Calculated properties

Mg3Cr3O8 (No. 166) | r2SCAN+U (remark: metallic, and in good metals electrons carry most of the heat) | K/G 2.18 | longitudinal sound velocity 8.38 km/s | S-wave velocity VS 4.47 km/s | average sound speed v_avg 4.99 km/s | θ_Debye 682 K | κ_min 2.0 W/m-K
CdSnAsP (No. 9) | r2SCAN+rVV10 | K/G 2.22 | longitudinal sound velocity 4.36 km/s | S-wave velocity VS 2.31 km/s | average sound speed v_avg 2.58 km/s | θ_Debye 258 K | κ_min 0.56 W/m-K
Ti2CuAl3 (No. 166) | r²SCAN (remark: metallic, and in good metals electrons carry most of the heat) | K/G 1.36 | longitudinal sound velocity 7.57 km/s | S-wave velocity VS 4.61 km/s | average sound speed v_avg 5.09 km/s | θ_Debye 613 K | κ_min 1.5 W/m-K
CaFeIrSi2 (No. 119) | r²SCAN (remark: metallic, and in good metals electrons carry most of the heat) | K/G 1.77 | longitudinal sound velocity 5.53 km/s | S-wave velocity VS 3.14 km/s | average sound speed v_avg 3.49 km/s | θ_Debye 411 K | κ_min 1.0 W/m-K
SrB2Se4 (No. 9) | r²SCAN | K/G 1.94 | longitudinal sound velocity 3.51 km/s | S-wave velocity VS 1.94 km/s | average sound speed v_avg 2.16 km/s | θ_Debye 224 K | κ_min 0.50 W/m-K
YIrC (No. 131) | r²SCAN (remark: metallic, and in good metals electrons carry most of the heat) | K/G 2.34 | longitudinal sound velocity 4.90 km/s | S-wave velocity VS 2.56 km/s | average sound speed v_avg 2.86 km/s | θ_Debye 334 K | κ_min 0.86 W/m-K
NiInTiSe3 (No. 11) | r²SCAN | K/G 1.76 | longitudinal sound velocity 3.33 km/s | S-wave velocity VS 1.89 km/s | average sound speed v_avg 2.10 km/s | θ_Debye 224 K | κ_min 0.51 W/m-K
Sr8Mn3RuO16 (No. 139) | r2SCAN+U (remark: metallic, and in good metals electrons carry most of the heat) | K/G 1.74 | longitudinal sound velocity 6.55 km/s | S-wave velocity VS 3.74 km/s | average sound speed v_avg 4.15 km/s | θ_Debye 522 K | κ_min 1.4 W/m-K
Ca2AuGa2 (C2/m) | r²SCAN (remark: metallic, and in good metals electrons carry most of the heat) | K/G 2.29 | longitudinal sound velocity 3.85 km/s | S-wave velocity VS 2.02 km/s | average sound speed v_avg 2.26 km/s | θ_Debye 236 K | κ_min 0.54 W/m-K
AgCuIn2Se4 (No. 121) | r2SCAN+rVV10 | K/G 3.44 | longitudinal sound velocity 3.80 km/s | S-wave velocity VS 1.74 km/s | average sound speed v_avg 1.96 km/s | θ_Debye 198 K | κ_min 0.46 W/m-K
VPd6Pt2 (No. 69) | r²SCAN (remark: metallic, and in good metals electrons carry most of the heat) | K/G 3.12 | longitudinal sound velocity 4.71 km/s | S-wave velocity VS 2.23 km/s | average sound speed v_avg 2.51 km/s | θ_Debye 305 K | κ_min 0.85 W/m-K
UH12C8O6 (No. 2) | r2SCAN+rVV10 | K/G 1.78 | longitudinal sound velocity 4.38 km/s | S-wave velocity VS 2.48 km/s | average sound speed v_avg 2.76 km/s | θ_Debye 397 K | κ_min 1.2 W/m-K
NbMnGa2 (No. 123) | r²SCAN (remark: metallic, and in good metals electrons carry most of the heat) | K/G 1.81 | longitudinal sound velocity 5.43 km/s | S-wave velocity VS 3.06 km/s | average sound speed v_avg 3.40 km/s | θ_Debye 408 K | κ_min 1.0 W/m-K
C8H26Br6O4S4Te (No. 2) | r2SCAN+rVV10 | K/G 1.99 | longitudinal sound velocity 2.74 km/s | S-wave velocity VS 1.50 km/s | average sound speed v_avg 1.67 km/s | θ_Debye 213 K | κ_min 0.58 W/m-K
SrCa2MoO6 (P21/c) | r²SCAN | K/G 1.88 | longitudinal sound velocity 6.58 km/s | S-wave velocity VS 3.67 km/s | average sound speed v_avg 4.09 km/s | θ_Debye 510 K | κ_min 1.4 W/m-K
C14H16N2 (No. 14) | r2SCAN+rVV10 | K/G 2.42 | longitudinal sound velocity 3.96 km/s | S-wave velocity VS 2.04 km/s | average sound speed v_avg 2.29 km/s | θ_Debye 335 K | κ_min 1.1 W/m-K
Sr2Ca(BO3)2 (No. 12) | r²SCAN | K/G 2.23 | longitudinal sound velocity 6.29 km/s | S-wave velocity VS 3.33 km/s | average sound speed v_avg 3.72 km/s | θ_Debye 477 K | κ_min 1.3 W/m-K
TaCoGa (No. 189) | r²SCAN (remark: metallic, and in good metals electrons carry most of the heat) | K/G 1.89 | longitudinal sound velocity 5.36 km/s | S-wave velocity VS 2.99 km/s | average sound speed v_avg 3.33 km/s | θ_Debye 411 K | κ_min 1.1 W/m-K
LaSc4In5 (No. 123) | r²SCAN (remark: metallic, and in good metals electrons carry most of the heat) | K/G 2.85 | longitudinal sound velocity 3.96 km/s | S-wave velocity VS 1.94 km/s | average sound speed v_avg 2.17 km/s | θ_Debye 225 K | κ_min 0.52 W/m-K
TiCo2B4 (Immm) | r²SCAN (remark: metallic, and in good metals electrons carry most of the heat) | K/G 1.41 | longitudinal sound velocity 9.52 km/s | S-wave velocity VS 5.75 km/s | average sound speed v_avg 6.36 km/s | θ_Debye 945 K | κ_min 2.9 W/m-K
Mg8RhPd2 (Immm) | r²SCAN (remark: metallic, and in good metals electrons carry most of the heat) | K/G 2.34 | longitudinal sound velocity 5.08 km/s | S-wave velocity VS 2.65 km/s | average sound speed v_avg 2.97 km/s | θ_Debye 336 K | κ_min 0.84 W/m-K
ZrRu3Ga2 (P-3m1) | r²SCAN (remark: metallic, and in good metals electrons carry most of the heat) | K/G 2.26 | longitudinal sound velocity 5.80 km/s | S-wave velocity VS 3.06 km/s | average sound speed v_avg 3.42 km/s | θ_Debye 416 K | κ_min 1.1 W/m-K
V11Ru (Immm) | r²SCAN (remark: metallic, and in good metals electrons carry most of the heat) | K/G 4.14 | longitudinal sound velocity 6.30 km/s | S-wave velocity VS 2.69 km/s | average sound speed v_avg 3.04 km/s | θ_Debye 383 K | κ_min 1.2 W/m-K
ZnCoF4 (No. 15) | r2SCAN+U | K/G 1.95 | longitudinal sound velocity 4.30 km/s | S-wave velocity VS 2.38 km/s | average sound speed v_avg 2.65 km/s | θ_Debye 355 K | κ_min 1.0 W/m-K
CaRh2As2 (No. 129) | r²SCAN (remark: metallic, and in good metals electrons carry most of the heat) | K/G 3.71 | longitudinal sound velocity 4.87 km/s | S-wave velocity VS 2.17 km/s | average sound speed v_avg 2.45 km/s | θ_Debye 278 K | κ_min 0.75 W/m-K
plutonium(IV) selenite (No. 14) | r²SCAN | K/G 1.68 | longitudinal sound velocity 3.63 km/s | S-wave velocity VS 2.09 km/s | average sound speed v_avg 2.32 km/s | θ_Debye 283 K | κ_min 0.73 W/m-K
MgSiSe3 (P21/c) | r2SCAN+rVV10 | K/G 1.76 | longitudinal sound velocity 3.43 km/s | S-wave velocity VS 1.95 km/s | average sound speed v_avg 2.17 km/s | θ_Debye 219 K | κ_min 0.47 W/m-K
C8H13I2NO (No. 4) | r2SCAN+rVV10 | K/G 2.40 | longitudinal sound velocity 2.74 km/s | S-wave velocity VS 1.42 km/s | average sound speed v_avg 1.59 km/s | θ_Debye 209 K | κ_min 0.60 W/m-K
Cd2Sn2Sb3As (C2) | r2SCAN+rVV10 | K/G 2.26 | longitudinal sound velocity 3.64 km/s | S-wave velocity VS 1.92 km/s | average sound speed v_avg 2.14 km/s | θ_Debye 200 K | κ_min 0.41 W/m-K
Y2Ir4GeSi3 (No. 115) | r²SCAN (remark: metallic, and in good metals electrons carry most of the heat) | K/G 2.74 | longitudinal sound velocity 5.09 km/s | S-wave velocity VS 2.52 km/s | average sound speed v_avg 2.83 km/s | θ_Debye 329 K | κ_min 0.86 W/m-K
Sc2Mg2Hf (No. 139) | r²SCAN (remark: metallic, and in good metals electrons carry most of the heat) | K/G 1.51 | longitudinal sound velocity 4.88 km/s | S-wave velocity VS 2.89 km/s | average sound speed v_avg 3.20 km/s | θ_Debye 334 K | κ_min 0.73 W/m-K
RbSnIO6 (No. 182) | r²SCAN | K/G 2.16 | longitudinal sound velocity 4.33 km/s | S-wave velocity VS 2.32 km/s | average sound speed v_avg 2.59 km/s | θ_Debye 299 K | κ_min 0.75 W/m-K